Crystal	Symmetry	System	Theory	Remark	Result
Si₃H₈* ⟶ SiH₃SiHSiH₃* + H* on a 8.9 nm⁻² Cl-precovered, Si-terminated IrSi(011) surface (b < a < c)	-	supercell area of 1.57 nm²	harmonic transition-state theory on RPBE//rev-vdW-DF2	any barrier to entering the layer is left out	log10 of the reactive sticking probability at 300 °C, assuming no blocking by the layer -26.0
third transition state in the aqueous cleavage of the Si-N bond of Si(OSiH3)(NH2)2-NHSiH3 (a cluster model of silicon oxynitride) by HF with HCl	-	3 further explicit waters, etchant at 1 mol/L, its parts already together, associative path; at this point: 3 H transfers	ωB97M-V/SMD//B3LYP-D4	-	bond order (Wiberg) of the Si–N linkage to the departing fragment 0.59; IAO charge on the central Si atom 1.79 e; IAO partial charge of the leaving nitrogen atom -1.13 e
fluorinated monoclinic ZrO2(-111), with 18.0 F per nm²	-	reaction Zr* + 4 F* + Zn(C2H5)2(g) → Zr vacancy + ZrF3(C2H5)(g) + ZnF(C2H5)(g) at a top Zr atom (originally bonded to 6 F; already out on the surface, 6.4 Å from its lattice site), in a rebuilt form of the surface, 1.33 nm² cell	RPBE//r2SCAN+rVV10	r2SCAN+rVV10 missed its lab check on which materials etch; the surface has many rebuilt forms, and lower ones may exist; the surface is metastable, as it has a lower form	overall reaction energy per atom removed 2.04 eV
Si₄₄O₆₆ model of amorphous SiOₓ with x = 1.5	-	reaction Si-Si + HCl → Si-Cl + H-Si of one molecule with one Si-Si bond, one typical site, d(Si–Si) = 2.37 Å, attacked Si bound to 3 O + 1 Si, leaving Si to 2 O + 2 Si, ∠(attacked–leaving–neighbor) = 99°, 109°, 117°	PBE0-D3(BJ) on r2SCAN+rVV10 geometries	barely checked against measurements; the glass is a bond-switching model; other bonds change too; probably about 0.2 eV too low, to judge by coupled cluster on molecules	transition state energy ETS (referenced to the free gas and pristine glass) 2.05 eV; Ea (from the molecule's lowest state next to the bond) 1.19 eV
Ge-doped AlP (F-43m, 6.25% of P sites substituted, 1.5×10²¹ cm⁻³)	-	periodic arrangement of neutral dopant atoms, cell size and shape as in the undoped r2SCAN bulk	DFT-r2SCAN	not checked against measurements	mean lattice strain Δa/a on cell relaxation 0.340 %; relative change in lattice parameter per unit dopant concentration 2.24 Å3; calculated bandgap shift caused solely by the dopants' lattice strain 0.018 eV
hydroxyl-covered wurtzite-type ZnO(0001) bearing 5.6 bridge-bonded OH groups per square nanometer	-	Si atom (in SiH3; bonded to 3 H, and to O of the surface) of the adsorbed product of the step O-H* + SiH3(NiPr2) → O-SiH3* + HNiPr2, areal coverage of 0.92 per square nanometer	PBEsol ΔSCF on r2SCAN+rVV10 geometries	its lab check passed, but had no case like this; the slab has an unscreened polarization field; the slab's own field lowers the top's lines by roughly 0.2 eV against the substrate's; the product may have lower forms	Si 2p3/2 core-level binding energy (CLBE, from the surface's pre-adsorption vacuum level, aligned to one measured peak) 104.50 eV
amorphous Ga-Zn-O with Ga:Zn = 1:5	-	Ga atom (bonded to 4 O; 3.60 Å from the defect) at an O vacancy (charge 0; the missing O was bonded to 2 Ga and 1 Zn; nearest metals Ga at 1.5 Å, Ga at 1.5 Å, Zn at 2.1 Å, Zn at 3.0 Å and Zn at 3.4 Å)	DFT-r2SCAN	such values missed their lab check; a learned potential made the glass	C_Q(⁷¹Ga) 14.3 MHz; electric-field-gradient (EFG) asymmetry η 0.40
cadmium(II) telluride (CdTe)	No. 216	compression ∥ [111], all other σij = 0	DFT-r2SCAN	-	(V − V0)/V0 at 0.8% strain in compression -0.3 %; (V − V0)/V0 at 2% strain in compression -0.9 %; (V − V0)/V0 at 4% strain in compression -1.7 %; (V − V0)/V0 at 6% strain in compression -2.6 %; (V − V0)/V0 at 8% strain in compression -3.5 %; (V − V0)/V0 at 10% strain in compression -4.4 %
amorphous Ga-Zn oxide (Ga:Zn = 1:2)	-	nearest metal to an H on metal at an O vacancy holding two H (charge 0)	HSE06 ΔSCF on r2SCAN geometries	not checked against measurements; a learned potential made the glass; some sites include a lasting rearrangement of the glass	highest Zn 2p core-level shift among 7 Zn sites, relative to the mean Zn 2p binding energy of the defect-free film 0.59 eV; Zn 2p binding energy shift scatter (1σ, 7 sites where the selected atom is Zn) 0.40 eV
zirconium boride (ZrB₂)	No. 191	dissolved La, Δμi ≤ 0 and vacancy E_f ≥ 0 as the only bounds on the rich limits, no limits from other compounds	DFT-r2SCAN	this method missed its lab check; may not be converged with the cell's size; this route is in doubt	Zr-rich equilibrium activation enthalpy of diffusion via V_Zr, with its most stable site as the zero of energy 11.00 eV; equilibrium activation energy Q for diffusion via Zr vacancies in the B-rich limit, measured from its lowest-energy site 7.80 eV
amorphous In-Zn-O with In:Zn = 1:2	-	In atom (bonded to 5 O at 2.07 to 2.28 Å) (the lower in coupling of 2 such), quenched sample no. 6, free of defects	r2SCAN with semicore states	such values missed their lab check, which had only other elements; a learned potential made the glass	indium-115 quadrupolar coupling C_Q -208 MHz
boron nitride (BN)	No. 216	S_N-V_N, charge +1, spin 1/2, about Cs symmetry, nucleus: B with 3 N at 1.50 to 1.55 Å, with the most spin, mean of 2 alike	PBEsol on HSE06 geometries	a lower, rearranged state exists	a_iso(¹¹B) 86.1 MHz; ¹¹B anisotropic hyperfine constant b (A∥ = a + 2b) 15.7 MHz; CQ(¹¹B) 1.58 MHz; spin-up minus spin-down electron count in the atom's Voronoi cell 0.224 electrons
tetragonal SrTiO3	I4/mcm	Pd on Ti's site, charge -1, spin 1/2, about C1 symmetry, nucleus: Ti with 6 O at 1.80 to 2.06 Å, 3.91 Å from the atom with the most spin	PBEsol on HSE06 geometries	not checked against measurements; some of the distortion may be the host's own	⁴⁷Ti QCC -25.0 MHz
gallium(III) antimonide (GaSb)	No. 216	Ga vacancy at the Sb core of the 30° Shockley partial, Burgers vector 1/6⟨112⟩, line along ⟨110⟩, glide plane (111), core structure: glide set, with its core atoms paired along the line, one defect per 17.3 Å of line	HSE06 on r2SCAN geometries	the same calculation in r2SCAN missed its lab check in Si; includes the potential of a charged line, which depends on the cell; an electronic state is unsure	defect–dislocation interaction energy at EF = Eg/2 above the VBM, attraction counted as positive, charge -2 at the core and -3 in bulk 1.00 eV; binding energy to the dislocation in charge state -1 (positive = attractive) 1.08 eV; binding energy to the dislocation in charge state -2 (positive = attractive) 1.00 eV; binding energy to the dislocation in charge state -3 (positive = attractive) 0.86 eV
α-cristobalite SiO₂(101) surface with 4.9 single silanol groups/nm²	-	reaction Ga-O-H* + ZrCl4 → Ga-O-ZrCl3* + HCl (next cycle's ligand exchange; following O-H* + GaMe3 → O-GaMe2* + CH4 and then O-GaMe2* + H2O → O-GaMe(OH)* + CH4 and then O-GaMe(OH)* + H2O → O-Ga(OH)2* + CH4; the grafted Ga is bonded to one O and one OH of the surface), cell area 1.63 nm²	transition-state theory on rev-vdW-DF2//r2SCAN+rVV10	r2SCAN+rVV10 missed its lab check on barriers; the products lie above the transition state; the starting surface has a lower form	log10 of the first-order rate constant in s⁻¹ for barrier crossing from the adsorbed state at 100 °C 2.1; log10 of the first-order rate constant in s⁻¹ for barrier crossing from the adsorbed state at 200 °C 4.4; log10 of the first-order rate constant in s⁻¹ for barrier crossing from the adsorbed state at 300 °C 6.0; log10 of the first-order rate constant in s⁻¹ for barrier crossing from the adsorbed state at 400 °C 7.1
Mo((CH₃)₃CN)2(N(CH₃)₂)2* dissociating to Mo((CH₃)₃CN)2(CH₃NCH₂)(N(CH₃)₂)* + H* on Mo(110) with θ(Si) = 14.3 nm⁻²	-	supercell area of 1.75 nm²	optB88-vdW//rev-vdW-DF2	the same calculation in rev-vdW-DF2 missed its lab check on clean surfaces' barriers; an adsorbed state may be short-lived	activation energy (Ea) relative to the adsorbed reactant state 1.83 eV
β-trisilicon tetranitride	-	Mg_Si-Ti_Si, C1-symmetric defect with net charge -1	HSE06 at r2SCAN's lattice	-	mean separation of the defect's magnesium atom from 3 neighbouring nitrogen atoms 1.932 Å
Ge-doped Zn₂SnO₄ (P₄₁₂₂) with 3.12% of the Zn sites substituted (7.7×10²⁰ cm⁻³)	-	ordered array of neutral impurities, 6 nearest-neighbor O, pure host's r2SCAN lattice, local symmetry 2, spin-orbit coupling neglected	LAK on r2SCAN geometries	the same calculation in HSE06 missed its lab check; another form is close in energy, and other methods may prefer it; the Fermi level is uncertain	εF − εv 3.496 eV; doping-induced increase in optical bandgap 1.224 eV
Si–N bond cleavage in Si(NH₂)(OH)₂-NH₂ (a silicon nitride cluster model) by OH⁻ with N(CH₃)₄⁺ in aqueous solution	-	reactants plus 3 explicit H2O, preformed etchant complex conc. 1 M, associative mechanism	ωB97M-V/SMD//B3LYP-D4	this method missed its lab check; the change with temperature is unreliable; ωB97M-V's Si-N barriers are far below those from measured etch rates	activation free energy at 80 °C (largest rise from the reactants or any earlier minimum) 58.9 kJ/mol; common logarithm of the transition-state theory (TST) rate per bond per second with 1 molar pre-associated etchant at 80 °C 4.1
reaction Cu(hfac)(cod)(g) + Al(CH3)3(g) + 10 H2(g) → CuAl(s) + cod(g) + CH3CCH(g) + C2H4(g) + 3 CH4(g) + 2 H2O(g) + 6 HF(g)	-	cod: 1,5-cyclooctadiene, hfac: hexafluoroacetylacetonate	r2SCAN+rVV10//rev-vdW-DF2	this method missed its lab check, putting depositions too far uphill	ΔE_elec of reaction -5.25 eV; reaction Gibbs energy at 200 °C with all gaseous species at partial pressures of 1 bar -6.15 eV; reaction Gibbs energy at 300 °C with all gaseous species at partial pressures of 1 bar -6.61 eV; reaction Gibbs energy at 400 °C with all gaseous species at partial pressures of 1 bar -7.04 eV
sinoite (disilicon dinitride oxide)	-	Ge_Si defect, total spin moment of 1 μB in the -1 charge state and 0 μB in the -2 charge state	DFT-r2SCAN	one charge is never the lowest (negative U); it has rearranged away from the named sites; the same atoms are lower as another defect; one vibration describes it poorly; such barriers missed their lab check, and real ones can be far lower	classical barrier for electron capture at charge state -1 (configuration-coordinate diagram) 0.29 eV; electron capture barrier from Marcus theory (initial charge state -1) 0.06 eV
the transition state for diffusion of C into the N-terminated ε-TaN(10-11) surface	-	1.2 C atoms/nm², between its most stable site up to 2.15 Å deep and that 2.15 to 4.3 Å deep	rev-vdW-DF2	the saddle leads to a state with a displaced host atom	vertical offset of C above the highest atoms of the clean substrate -3.73 Å; nearest C–Ta separation 1.99 Å; nearest C–N separation 2.38 Å; Bader charge on C -1.32 e
metathesis reaction MoI₄ + SiH(CH₃)₃ → MoHI₃ + SiI(CH₃)₃ in the gas phase	-	-	PBE0-D3(BJ)//ωB97X-D3(BJ)	not checked against measurements	enthalpy of reaction at 298 K 30.5 kJ/mol
c-diindium trioxide	-	N_O-Zn_In, charge-state-specific ground-state geometry	DD-r2SCAN	the supercell may bias an open shell's anisotropy; not checked against measurements	minimum principal component of the elastic dipole tensor, charge state +2, Fermi level at the valence band maximum (positive for expansion) 1.1 eV; elastic dipole P_mid (intermediate eigenvalue, positive for outward expansion of the crystal), charge +2, EF = VBM 5.9 eV; elastic dipole tensor, max. principal value (q = +2, EF at VBM, > 0 for expansion) 8.8 eV
amorphous 2:1:3 indium-gallium-zinc oxide	-	Zn atom (bonded to 4 O; 3.50 Å from the defect) at an O vacancy holding one H (charge -1; as H on metal; the missing O was bonded to 2 In and 1 Ga; nearest metals In at 1.9 Å, Ga at 1.9 Å, In at 2.4 Å, Zn at 2.6 Å and Zn at 3.3 Å)	DFT-r2SCAN	not checked against measurements; a learned potential made the glass; it may ionize in a larger cell; metals trap two of the electrons, and in HSE06 such forms are almost never as stable as charge +1; without the cell's charged background, about 0.2 eV higher per unit of positive charge; with the core hole its sign may differ	initial-state chemical shift of the Zn 1s binding energy from its mean in the defect-free film -0.14 eV; initial-state contribution to the Zn 1s binding energy shift, referenced to the same atom with no defect present -0.30 eV
monoclinic ZrO2	P21/c	Ca on Zr's site next to F on O's site, in its lowest form at each charge	DD-r2SCAN	not checked against measurements	minimum principal component of the elastic dipole tensor, charge state -1, Fermi level at the valence band maximum (positive for expansion) 6.2 eV; elastic dipole P_mid (intermediate eigenvalue, positive for outward expansion of the crystal), charge -1, EF = VBM 7.7 eV; elastic dipole tensor, max. principal value (q = -1, EF at VBM, > 0 for expansion) 14.2 eV
TiN/Al₀.₆₇Sc₀.₃₃N/TiN stack in short circuit ((0001)-oriented wurtzite film, Ti-terminated (111) electrodes)	-	8 cation planes thick, ordered alloy with zigzag chains of the rarer cation, rock-salt TiN strained to fit the film, single domain, with Y in place of all the outermost cations at its top interface, at the top electrode	TASK on r2SCAN+rVV10 geometries	the same calculation in r2SCAN+rVV10 missed its lab check; the electrode is strained by up to 5.6%; an interface reacted; carriers spilled into the film in r2SCAN+rVV10, so barriers and fields reflect a pinned band edge, not the interface; includes any change in the interface's bonding	change in the interfacial barrier EC − EF on ferroelectric switching (P away from minus toward the electrode) -2.04 eV
Si(110) with one H on each top Si atom	-	etch step (*Si)(*SiH)Si(OH)2 + OH(g) → Si-O-Si, with the radical bridging the two atoms whose bond has parted (OH• breaking the Si-Si chain bond; once the site has reacted with 1 H2O), 1.25 nm² supercell	r2SCAN+rVV10	-	change in zero-point energy from the separated reactants to the product 0.16 eV
reaction AlH(CH3)2* → Al(CH3)2* + H* on Al/Sc-terminated Al3Sc(111) precovered with 2.5 (MeCp) per nm²	-	supercell area of 2.03 nm²	optB88-vdW//rev-vdW-DF2	the same calculation in rev-vdW-DF2 missed its lab check on clean surfaces' barriers; the surface itself rearranges; the layer rearranges into a higher form than its reference, and a lower one may exist; may include a further rebuilding of the surface	activation energy (Ea) relative to the adsorbed reactant state 0.26 eV; ETS − E(separately adsorbed products) 0.37 eV; Ea,app (from the gas-phase reactant) -1.01 eV
amorphous In-Zn-O with In:Zn = 1:5	-	Zn atom (bonded to 5 O; to 4 O without the defect; 3.86 Å from the defect) at interstitial H (charge -1; as H on metal; nearest metals Zn at 1.7 Å, In at 1.9 Å, In at 2.8 Å, Zn at 2.8 Å and Zn at 2.9 Å)	DFT-r2SCAN	not checked against measurements; a learned potential made the glass; usually not the lowest form at this charge; without the cell's charged background, about 0.2 eV higher per unit of positive charge; with the core hole its sign may differ	initial-state chemical shift of the Zn 1s binding energy from its mean in the defect-free film -0.32 eV; initial-state contribution to the Zn 1s binding energy shift, referenced to the same atom with no defect present -0.13 eV
amorphous TiSi₂O₆ network	-	reaction Si-O + H2O → Si-OH + H-O of one molecule with one Si-O bond, lowest-lying among such bonds considered	PBE0-D3(BJ) on r2SCAN+rVV10 geometries	the same calculation in r2SCAN+rVV10 missed its lab check on reaction energies; a learned potential made the glass; the search is unsure in glasses with a metal	energy of reaction from the separated gas molecule and glass, negative when energetically favored -1.14 eV
reaction CoCp(CO)2* → Co(CO)2* + (Cp)* on Co/Si-terminated CoSi(100) precovered with 2.6 N(CH3)2 per nm²	-	supercell area of 1.56 nm²	optB88-vdW//rev-vdW-DF2	the same calculation in rev-vdW-DF2 missed its lab check on clean surfaces' barriers; no saddle, and the path may rise further	E_max of the proposed path vs. gas-phase reactant -1.90 eV